Simulation summary

When PdCdF$_6$ (R-3) is calculated with PBEsol+DMFT, the largest lasting moment of a d shell in the paramagnet is 0.014 μB and the largest instantaneous moment of a d shell is 1.008 μB. We ran PBEsol+DMFT on MoSnS$_4$ (I-4) and found that its largest lasting moment of a d shell in the paramagnet is 0.079 μB and its largest instantaneous moment of a d shell is 1.740 μB. When HfZrTiTeS$_5$ (P1) is calculated with PBEsol+DMFT, the largest lasting moment of a d shell in the paramagnet is 0.014 μB and the largest instantaneous moment of a d shell is 1.442 μB. When Hf2CrMn2Fe (C2/m) is calculated with PBEsol+DMFT, the largest lasting moment of a d shell in the paramagnet is 1.277 μB, the largest instantaneous moment of a d shell is 2.423 μB and the mass enhancement of the quasiparticles is 2.214. We ran PBEsol+DMFT on Heusler MnCo$_2$Ge (-0.8% uniaxial strain along [111]) and found that its largest lasting moment of a d shell in the paramagnet is 3.392 μB and its largest instantaneous moment of a d shell is 3.574 μB. We ran PBEsol+DMFT on Sc$_2$MnIr$_2$Sn (P-3m1) and found that its largest lasting moment of a d shell in the paramagnet is 3.516 μB and its largest instantaneous moment of a d shell is 3.655 μB. When LaNi$_2$As$_2$ (P-3m1) (on the lattice of SrNi2As2) is calculated with PBEsol+DMFT, the largest lasting moment of a d shell in the paramagnet is 0.084 μB, the largest instantaneous moment of a d shell is 1.032 μB and the mass enhancement of the quasiparticles is 1.292. We ran PBEsol+DMFT on monoclinic AlNbO$_4$ (C2/m) and found that its largest lasting moment of a d shell in the paramagnet is 0.000 μB and its largest instantaneous moment of a d shell is 1.372 μB. When TiTaMnIr (F-43m) is calculated with PBEsol+DMFT, the largest lasting moment of a d shell in the paramagnet is 0.737 μB, the largest instantaneous moment of a d shell is 1.981 μB and the mass enhancement of the quasiparticles is 1.464. When TiSnPtS6 (R3) (+2.4% biaxial strain in the (0001) plane) is calculated with PBEsol+DMFT, the largest lasting moment of a d shell in the paramagnet is 0.000 μB and the largest instantaneous moment of a d shell is 1.390 μB. When MgPtPd$_2$ (P4/mmm) (-2% biaxial strain in the (001) plane) is calculated with PBEsol+DMFT, the largest lasting moment of a d shell in the paramagnet is 0.053 μB, the largest instantaneous moment of a d shell is 0.624 μB and the mass enhancement of the quasiparticles is 1.046. We ran PBEsol+DMFT on HfNi2Ga (Fm-3m) and found that its largest lasting moment of a d shell in the paramagnet is 0.085 μB, its largest instantaneous moment of a d shell is 1.012 μB and its mass enhancement of the quasiparticles is 1.240.